Calculated properties

When Pb on C's site in 3C-SiC in F-43m (neutral) is calculated with r2SCAN + T-matrix (remark: not checked against measurements), the lowest resonance frequency in phonon scattering from the phase shifts, including broad resonances is 3.1 THz.